Calculated properties

compound  system  theory  remark  result
elementary step CH3C(O)O* + O* → CH2C(O)O* + OH* on Cu(111)  -  RPBE//rev-vdW-DF2  not checked against measurements  energy of reaction with all species adsorbed separately 1.10 eV
the reaction cyclo[C(CHCH2)CHCH(O)CHCHCH]* + O* → cyclo[C(CCH2)CHCH(O)CHCHCH]* + OH* on Mo(111)  -  RPBE//rev-vdW-DF2  not checked against measurements  energy of reaction with all species adsorbed separately 0.46 eV
reaction Ta((CH3)3CN)* → Ta(CH3C(CH2)(CH3)N)* + H* on Al-terminated Al3Ta(110)  -  optB88-vdW//rev-vdW-DF2  this method puts whole depositions too far uphill  energy of reaction with all species adsorbed separately 0.57 eV
amorphous WO3 with an OH density of 4.1 nm⁻², as a model of native W oxide  reaction O-H* + Ru(tmm)(CO)3 → O-Ru(CO)3(tmm·H)* (Ru(tmm)(CO)3 = tricarbonyl(trimethylenemethane)ruthenium) at a full inhibitor layer of (dimethylamino)trimethylsilane (bound by SiMe3(NMe2) + H* → SiC3H9* + C2H7N; 2.7 per nm²), A = 1.46 nm² per cell  optB88-vdW//r²SCAN+rVV10  not checked against measurements; one patch of a glass that a learned potential made  adsorbed-product state energy with respect to the isolated reactants 2.11 eV
amorphous SiO2 with 4.1 OH/nm²  reaction [C2H3O2]* + Hf(MeCp)2Me2 → Me* + [C2H3O2]Hf(MeCp)2Me (Hf(MeCp)2Me2 = dimethylbis(methylcyclopentadienyl)hafnium) at a full inhibitor layer of acetic acid (bound by AcOH + OH* → C2H3O2* + H2O; 3.4 per nm²), A = 1.45 nm² per cell  HSE06-D3(BJ)//r²SCAN+rVV10  not checked against measurements; one patch of a glass that a learned potential made; the slab has a lower form  adsorbed-product state energy with respect to the isolated reactants -1.45 eV
decomposition of adsorbed CCCC to adsorbed CCC and adsorbed atomic carbon on the Ru(10-15) surface  -  rev-vdW-DF2  not checked against measurements  energy of reaction with all species adsorbed separately -0.07 eV
dissociation of adsorbed RuF3 into adsorbed RuF2 and adsorbed F on the Ru/Si-terminated (110) surface of CsCl-type RuSi  -  rev-vdW-DF2  this method puts whole depositions too far uphill  energy of reaction with all species adsorbed separately -0.41 eV
α-AlF3(01-12) plus one AlF3 unit  ligand transfer F* + BCl3 → Cl* + BFCl2, which hands Cl to the added Al atom (originally bonded to 5 F; already with 2 Cl in place of as many F), surface area of 1.92 nm² per cell  RPBE//r²SCAN+rVV10  not checked against measurements; other bonds change too; the product has a lower form  reaction energy ΔE = E(separated products) − E(separated reactants) 0.30 eV; desorption energy of the product molecule -0.48 eV